DFT results

## Ni3Li (space group Pmm2)
PBEsol results
remark: without LO-TO splitting
highest zone-center phonon: 495 cm⁻¹

## tetragonal GeTiO3 (space group #99), at p = 8 GPa
AM05 results
volume: 11.4 Å³ per atom

## rhombohedral CaLa2GeO6 (space group #148)
PBEsol results
static dielectric constant: 26.5

## orthorhombic Zn3SeTe2 (space group #21), (001)-plane biaxial strain: +1.5%, cell clamped out of plane
PBE0 results
calculated smallest direct gap: 1.614 eV